We ran RPBE//r2SCAN+rVV10 on the removal of one surface atom as GaF3(g) on reorganized amorphous InGaZnO4 surface with OH termination after HF adsorption to a coverage of 5.2 nm⁻² (1.16 nm² supercell) (remark: not checked against measurements; a rebuilt layer, which a real surface needn't reach; an upper bound; one patch of a glass that a learned potential made) and found that its lowest removal energy found among the sites, with any ligands supplied by the surface is 2.56 eV.
We ran RPBE//r2SCAN+rVV10 on the removal of one surface atom as SiI(g) on Si(100)-(2×1):H (one H on each dimer atom) with 5.1 H per nm² replaced by I (1.18 nm² supercell) (remark: not checked against measurements; an upper bound) and found that its lowest removal energy found among the sites, with any ligands supplied by the surface is 4.73 eV.
When the removal of one surface atom as CuH(g) on Cu(110) surface carrying 1.4 adsorbed hydrogen atoms per nm², with no termination before adsorption (0.72 nm² supercell) is calculated with RPBE//r2SCAN+rVV10 (remark: not checked against measurements; an upper bound), the lowest removal energy found among the sites, with any ligands supplied by the surface is 2.75 eV.
We ran RPBE//r2SCAN+rVV10 on the removal of one surface atom as H2O(g) on (010) surface of α-MoO3 with 7.0 HF per nm² adsorbed on the clean surface (1.29 nm² supercell) (remark: not checked against measurements; a rebuilt layer, which a real surface needn't reach; an upper bound; the slab may be too thin) and found that its lowest removal energy found among the sites, with any ligands supplied by the surface is 0.38 eV.
We ran HSE06//r2SCAN+rVV10 on the removal of one surface atom as SiF(g) on initially bare Si0.5Ge0.5(100), with buckled dimers (p(2×2)), after adsorbing 1.6 HF per nm² (1.23 nm² supercell) (remark: not checked against measurements; an upper bound; one random arrangement of the alloy) and found that its lowest removal energy found among the sites, with any ligands supplied by the surface is 4.66 eV.
We ran RPBE//r2SCAN+rVV10 on the removal of one surface atom as H2O(g) on rearranged form of bare β-Ga2O3(010), after adsorbing 7.3 H per nm² (1.37 nm² cell) (remark: not checked against measurements; a rebuilt layer, which a real surface needn't reach; an upper bound) and found that its lowest removal energy found among the sites, with any ligands supplied by the surface is 1.00 eV.
We ran r2SCAN+rVV10 on the removal of one surface atom as Ru(g) on Ru(0001) surface carrying 5.3 adsorbed oxygen atoms per nm², with no termination before adsorption (0.76 nm² supercell) (remark: not checked against measurements; an upper bound) and found that its lowest removal energy found among the sites, with any ligands supplied by the surface is 8.10 eV.
We ran rev-vdW-DF2//r2SCAN+rVV10 on the removal of one surface atom as H2O(g) on α-Al2O3(0001) bearing 15.3 bridging OH groups per nm², after uptake of 1.5 HCl per nm² (1.37 nm² supercell) (remark: not checked against measurements; an upper bound) and found that its lowest removal energy found among the sites, with any ligands supplied by the surface is 1.25 eV.
We ran HSE06//r2SCAN+rVV10 on the removal of one surface atom as InCl3(g) on Cl-substituted bixbyite In2O3(111) (initially bare, 1.7 O nm⁻² replaced, 2 Cl for each) (1.78 nm² supercell) (remark: not checked against measurements; an upper bound) and found that its lowest removal energy found among the sites, with any ligands supplied by the surface is 4.73 eV.
We ran RPBE//r2SCAN+rVV10 on the removal of one surface atom as AlO(g) on bare NiAl(110) following oxygen adsorption, 8.7 × 10¹⁴ cm⁻² O added (0.92 nm² supercell) (remark: not checked against measurements; a rebuilt layer, which a real surface needn't reach; an upper bound; r2SCAN+rVV10's magnetism here may be an artefact) and found that its lowest removal energy found among the sites, with any ligands supplied by the surface is 6.10 eV.
When the removal of one surface atom as WO2(g) on W(110) surface carrying 28.3 adsorbed oxygen atoms per nm², with no termination before adsorption (0.85 nm² supercell) is calculated with rev-vdW-DF2//r2SCAN+rVV10 (remark: not checked against measurements; a rebuilt layer, which a real surface needn't reach; an upper bound), the lowest removal energy found among the sites, with any ligands supplied by the surface is 7.40 eV.
When the removal of one surface atom as AlI3(g) on Al(110) surface carrying 13.3 adsorbed iodine atoms per nm², with no termination before adsorption (0.90 nm² supercell) is calculated with rev-vdW-DF2//r2SCAN+rVV10 (remark: not checked against measurements; a rebuilt layer, which a real surface needn't reach; an upper bound), the lowest removal energy found among the sites, with any ligands supplied by the surface is 0.40 eV.